DFT results

AgSn [#191] was studied in LDA (remark: doubtful), where its electronic density of states near the Fermi level (within about 0.2 eV) equals 0.406 states/eV per atom. Within r2SCAN, Hf₅MoCo₄ [#123] (+3% shear strain between [100] and [001]) is found to have an electronic density of states near the Fermi level (within about 0.2 eV) of 0.574 states/eV per atom, a DOS spin polarization near E_F of 31.18 %, a largest single-site spin moment (m_max) of 1.413 μ_B, an energy relative to the unstrained structure of 3.475 meV/atom and a tangential stress of 2.234 GPa. Cs₂AgPbBr₅Cl [#107] was studied in HSE06, where its electronic density of states near the Fermi level (within about 0.2 eV) equals 0.130 states/eV per atom. USn [#194] was studied in optB86b-vdW, where its electronic density of states near the Fermi level (within about 0.2 eV) equals 2.491 states/eV per atom, its Fermi velocity averaged over the Fermi surface equals 1.513 10⁵ m/s, its DOS spin polarization near E_F equals 43.14 %, its largest single-site spin moment (m_max) equals 2.569 μ_B and its ΔE relative to P4/mmm equals 373.2 meV/atom.